Simulation summary

| formula | symmetry | functional | V/N [A^3/atom] |
|---|---|---|---|
| Rh₅W | Amm2 | r2SCAN | 14.0 |